First-principles data

Within PBEsol, Ti2CuH2 (I4/mmm) is found to have a lowest zone-center optical phonon frequency (negative if imaginary) of 163.9 1/cm.
Zr2Ni3Sn2 (R3m) was studied in PBEsol, where its lowest zone-center optical phonon frequency (negative if imaginary) equals 85.89 1/cm.
Within PET-OMAD-S (machine-learned potential), LaC8 (P6/mmm) is found to have a lowest zone-center optical phonon frequency (negative if imaginary) of 79.51 1/cm.
Within r2SCAN, NaSO2Br (P21/m) (remark: doubtful: it relaxed to a cell whose proportions differ from the given one's by over 8%) is found to have a lowest zone-center optical phonon frequency (negative if imaginary) of 44.15 1/cm.
Within rVV10, ZrSnS4 (P2_1/m) is found to have a lowest zone-center optical phonon frequency (negative if imaginary) of 42.81 1/cm.
Ti6PtTe2 (P-62m) was studied in PET-MAD-S 1.6 (machine-learned potential), where its lowest zone-center optical phonon frequency (negative if imaginary) equals 89.80 1/cm.
Within r2SCAN, IrPdSi2 (P2_1/m) is found to have a lowest zone-center optical phonon frequency (negative if imaginary) of 88.06 1/cm.
InGaNAs (R3m) was studied in PET-OMat-S (machine-learned potential), where its lowest zone-center optical phonon frequency (negative if imaginary) equals 34.11 1/cm.
Within SevenNet-0 (machine-learned potential), Nb4WMo5 (P4/mmm) is found to have a lowest zone-center optical phonon frequency (negative if imaginary) of 37.10 1/cm.
Within PBEsol, TaRu3Co2Al4 (Amm2) is found to have a lowest zone-center optical phonon frequency (negative if imaginary) of 91.38 1/cm.
Within EAM (force field), Ti6WAl5 (Cmmm) (remark: doubtful: it relaxed to a cell whose proportions differ from the given one's by over 8%) is found to have a lowest zone-center optical phonon frequency (negative if imaginary) of 89.56 1/cm.
HfTaS2Se2 (C2/m) was studied in rVV10, where its lowest zone-center optical phonon frequency (negative if imaginary) equals 65.76 1/cm.
Y4Ag2ZnAl (R-3m) was studied in PET-OMat-S (machine-learned potential), where its lowest zone-center optical phonon frequency (negative if imaginary) equals 54.03 1/cm.
Within PBEsol, Ti3MoPt (Cmcm) is found to have a lowest zone-center optical phonon frequency (negative if imaginary) of 103.5 1/cm.
BeZnTe2 (Cm) was studied in PBEsol, where its lowest zone-center optical phonon frequency (negative if imaginary) equals 47.30 1/cm.
Within PBEsol, AgInHfS3 (Cmcm) is found to have a lowest zone-center optical phonon frequency (negative if imaginary) of 13.30 1/cm.